r2SCAN+rVV10 with HSE06 band edges run on o-SiP, interstitial hydrogen, under the most favorable growth conditions for the defect finished: formation energy ΔEf with the Fermi level at the center of the bandgap = 1.31 eV
r2SCAN with HSE06 band edges run on AlZn2CuS4 (space group I-42m), aluminum-on-zinc antisite, under the most favorable growth conditions for the defect finished: formation energy at the VBM for charge state +1 = -1.12 eV, formation energy at the VBM for charge state -1 = 4.71 eV
r2SCAN+U run on Co3AsO8 (11-1) (space group C2/m), outermost layer 2 O, subsurface 2 Co, from the bulk band edges finished: electron affinity (EA) = 5.47 eV
r2SCAN+rVV10 run on AlNa3K6Sb4 (0001) (space group P6_3/mmc), outermost layer a half-occupied layer of Sb, subsurface 3 K finished: outward relaxation of surface Sb atoms relative to the slab center = -0.39 angstrom
DFT-r2SCAN run on PdCoP (100) (space group P4/nmm), outermost layer PdCoP, subsurface PdCoP finished: outward relaxation of surface Co atoms relative to the slab center = -0.05 angstrom, outward relaxation of surface Pd atoms relative to the slab center = -0.27 angstrom, outward relaxation of surface P atoms relative to the slab center = 0.03 angstrom
r2SCAN+rVV10 with HSE06 band edges run on Sr4SeS3 (space group C2/m), interstitial S, in the growth that favours it most finished: formation energy ΔEf with the Fermi level at the center of the bandgap = 1.68 eV
DFT-r2SCAN run on AgAlS0.5Se1.5 (space group I-42d), randomly mixed alloy finished: average Ag–S nearest-neighbor distance = 2.57 angstrom, average Ag–Se nearest-neighbor distance = 2.67 angstrom, average Al–S nearest-neighbor distance = 2.27 angstrom, average Al–Se nearest-neighbor distance = 2.39 angstrom
r2SCAN+rVV10 run on Bi3Ba6O (110) (space group Cmc2_1), outermost layer Ba, subsurface Bi and Ba finished: surface energy = 0.56 J/m²
DFT-r2SCAN run on Sn6Ru4Y (101) (space group I-42m), outermost layer a half-occupied layer of YSn, subsurface Sn finished: direction-averaged surface stress (tensile positive) = 0.7 N/m
DFT-r2SCAN run on In4NiLa (space group Cmcm), neutral vacant indium site, 4a position, fractional coordinates 0, 0, 0, indium-rich environment finished: formation energy E_f = 1.05 eV
r2SCAN+rVV10 run on C2H7GdO8S (01-1) (space group P-1), outermost layer O, subsurface H, from the bulk band edges finished: valence band maximum below the vacuum level = 7.62 eV
r2SCAN+rVV10 run on Y2Br2Cl (space group C2/m) finished: calculated lowest direct bandgap = 0.97 eV
DFT-r2SCAN run on FeTa2B2 (201) (space group P4/mbm), outermost layer B, subsurface Ta finished: surface energy = 3.22 J/m²
r2SCAN with HSE06 band edges run on VBa2N3 (space group Cmce), vacant vanadium site, under the most favorable growth conditions for the defect finished: formation energy at the VBM for charge state -4 = 11.90 eV, formation energy at the VBM for charge state -5 = 14.19 eV
r2SCAN+rVV10 with HSE06 band edges run on Cs2TeI6 (space group Fm-3m), Te vacancy finished: E(2+/+) - E_VBM = 0.28 eV, E_CBM - E(2+/+) = 1.50 eV, E(+/0) - E_VBM = 0.45 eV, E_CBM - E(+/0) = 1.32 eV
DFT-HSE06 run on ZnAs2 (space group P21/c), (001) surface, ending in 2 As over ZnAs, from the bulk band edges finished: electron affinity (EA) = 4.33 eV